orthorhombic Li₅CuO₂(O₂)₃ (#38) by DFT-PBE => mass density 2.90 g/cm^3, decomposition energy (negative if stable) 50 meV/atom, energy of cohesion 3.71 eV atom⁻¹, density of states at the Fermi level 0.20 per eV per atom
orthorhombic Sc₃Ni₄Si₄ (#71) by DFT-PBE => mass density 5.07 g/cm^3, decomposition energy (negative if stable) -4 meV/atom, energy of cohesion 5.36 eV atom⁻¹, density of states at the Fermi level 0.53 per eV per atom
rhombohedral RbAu(CN)₂ (#166) by DFT (r2SCAN) => mass density 3.49 g/cm^3, decomposition energy (negative if stable) 126 meV/atom, energy of cohesion 4.95 eV atom⁻¹
MgTiN2 (P3m1) by DFT-PBE => mass density 3.75 g/cm^3, energy of cohesion 5.50 eV atom⁻¹
orthorhombic dicalcium silicide by DFT (r2SCAN) => mass density 2.17 g/cm^3, energy of cohesion 3.49 eV atom⁻¹; vs measured: density 2.17 g/cm³ (PbCl2 type)
ThCo3Ni2 (Cmmm) by DFT (r2SCAN) => mass density 10.31 g/cm^3, decomposition energy (negative if stable) 47 meV/atom, energy of cohesion 5.06 eV atom⁻¹, density of states at the Fermi level 0.80 per eV per atom
hexagonal SrRu₆AlAs₃ (#187) by DFT-PBE => mass density 8.95 g/cm^3, energy of cohesion 5.23 eV atom⁻¹, density of states at the Fermi level 1.02 per eV per atom
rhombohedral LiCd₉Ti₄Cl₂₆ (#146) by r²SCAN+U+rVV10 => mass density 3.68 g/cm^3, decomposition energy (negative if stable) 51 meV/atom, density of states at the Fermi level 0.13 per eV per atom